DFT results

- pyrochlore Gd₂Ir₂O₇: r2SCAN rms displacement along one axis at 0 K (Gd) 0.033 Å, rms displacement along one axis at 0 K (Ir) 0.024 Å, rms displacement along one axis at 0 K (O) 0.053 Å
- BaSr₂(PO₄)₂ [R3̄m]: r2SCAN rms displacement along one axis at 0 K (Ba) 0.037 Å, rms displacement along one axis at 0 K (Sr) 0.042 Å, rms displacement along one axis at 0 K (P) 0.041 Å, rms displacement along one axis at 0 K (O) 0.060 Å
- SC16 GaAs [Pa3̄]: r2SCAN rms displacement along one axis at 0 K (Ga) 0.044 Å, rms displacement along one axis at 0 K (As) 0.040 Å
- CaIrTeO₆ [P3̄1c]: r2SCAN rms displacement along one axis at 0 K (Ca) 0.048 Å, rms displacement along one axis at 0 K (Ir) 0.027 Å, rms displacement along one axis at 0 K (Te) 0.029 Å, rms displacement along one axis at 0 K (O) 0.055 Å
- Tm(OH)2Cl [P21/m]: r2SCAN+rVV10 rms displacement along one axis at 0 K (Tm) 0.032 Å, rms displacement along one axis at 0 K (O) 0.056 Å, rms displacement along one axis at 0 K (H) 0.137 Å, rms displacement along one axis at 0 K (Cl) 0.055 Å
- NaBrO3 [P213]: r2SCAN rms displacement along one axis at 0 K (Na) 0.070 Å, rms displacement along one axis at 0 K (Br) 0.043 Å, rms displacement along one axis at 0 K (O) 0.071 Å
- β-MoGe₂: r2SCAN rms displacement along one axis at 0 K (Mo) 0.031 Å, rms displacement along one axis at 0 K (Ge) 0.037 Å
- GeSiO4 [P3121]: r2SCAN rms displacement along one axis at 0 K (Ge) 0.037 Å, rms displacement along one axis at 0 K (Si) 0.043 Å, rms displacement along one axis at 0 K (O) 0.060 Å